{"formula": "trigonal Rb₂SeO₃", "sg": "P321, trigonal", "xc": "DFT-r2SCAN", "energy above hull [meV/atom]": 0.0, "cohesive energy [eV/atom]": 3.67, "density [g/cm³]": 3.81}
{"formula": "tetragonal Hf₅Fe₄Ir", "sg": "P4/mmm, tetragonal", "xc": "DFT-r2SCAN", "mean Bader charge (Hf) [e]": 1.36, "mean Bader charge (Fe) [e]": -1.27, "mean Bader charge (Ir) [e]": -1.75}
{"formula": "CaRh2GaGe", "sg": "P4/nmm", "xc": "DFT-r2SCAN", "unscreened plasma energy of free electrons [eV]": 4.42, "least unscreened plasma energy over polarisations [eV]": 4.00, "lowest plasmon [eV]": 14.03, "plasmonic quality −ε1/ε2 at 633 nm": 0.37, "sunlight absorbed by an opaque piece [%]": 37, "daylight through a 10 nm film [%]": 29}
{"formula": "orthorhombic La₃Ir₃Ga", "sg": "Cmcm, orthorhombic", "xc": "DFT-r2SCAN", "reflectance (450 nm) [%]": 49, "reflectance (550 nm) [%]": 49, "reflectance (633 nm) [%]": 51, "reflectance (650 nm) [%]": 52}
{"formula": "La2CoN2", "sg": "I4/mmm", "xc": "DFT-r2SCAN", "plasma frequency [eV]": 2.92, "rms Fermi velocity [×10⁵ m/s]": 4.12, "resistivity times mean free path [×10⁻¹⁶ Ω m²]": 25.0, "lowest plasma frequency [eV]": 2.12, "highest plasma frequency [eV]": 3.25, "resistivity times mean free path along best axis [×10⁻¹⁶ Ω m²]": 20.5}
{"formula": "hexagonal Ti₆RhSb₂", "sg": "P-62m, hexagonal", "xc": "DFT-r2SCAN", "electrons per atom (filled shells, Sb 5p)": 3.8, "band centre from the Fermi level (filled shells, Sb 5p) [eV]": -3.90}
{"formula": "orthorhombic K₃CrBrF₆", "sg": "Pbam, orthorhombic", "xc": "r2SCAN+U", "magnetic moment [μB/atom]": 0.2}
{"formula": "orthorhombic CoNiIr", "sg": "Imm2, orthorhombic", "xc": "DFT-HSE06", "calculated band gap [eV]": 0.0}
{"formula": "tetragonal La₂Rh₅SnB₂", "sg": "P4/mbm, tetragonal", "xc": "DFT-r2SCAN", "mean interband ε2 from 800 to 2500 nm": 18}
{"formula": "tetragonal Ac₂AuO₂", "sg": "I4/mmm, tetragonal", "xc": "DFT-r2SCAN", "formation energy [eV/atom]": -2.7}
{"formula": "tetragonal Sr₂Ca₈Mg", "sg": "P4/mmm, tetragonal", "xc": "DFT-r2SCAN", "states at the Fermi level [per eV per atom]": 1.20}
{"formula": "trigonal KCaPrBr₆", "sg": "P-31c, trigonal", "xc": "DFT-HSE06", "remark": "4f levels left out", "calculated least direct gap [eV]": 5.46}
{"formula": "hexagonal ZrAsH", "sg": "P-6m2, hexagonal", "xc": "DFT-r2SCAN", "states at the Fermi level [per eV per atom]": 0.003}
{"formula": "tetragonal KCuO", "sg": "I4/mmm, tetragonal", "xc": "DFT-r2SCAN", "mean Bader charge (K) [e]": 0.81, "mean Bader charge (Cu) [e]": 0.42, "mean Bader charge (O) [e]": -1.23}
{"formula": "triclinic Cs₃La(N₃)₆", "sg": "P-1, triclinic", "xc": "DFT-r2SCAN", "field gradient Vzz (La) [×10²¹ V/m²]": -4.36, "field gradient's asymmetry (La)": 0.95, "quadrupole coupling size (La) [MHz]": 21.7, "highest NQR line (La) [MHz]": 4.21}
{"formula": "Ca2Rh3IrSi4", "sg": "P-4m2", "xc": "DFT-r2SCAN", "plasma frequency [eV]": 4.27, "rms Fermi velocity [×10⁵ m/s]": 5.22, "resistivity times mean free path [×10⁻¹⁶ Ω m²]": 15.1, "lowest plasma frequency [eV]": 2.42, "highest plasma frequency [eV]": 4.94, "resistivity times mean free path along best axis [×10⁻¹⁶ Ω m²]": 11.4}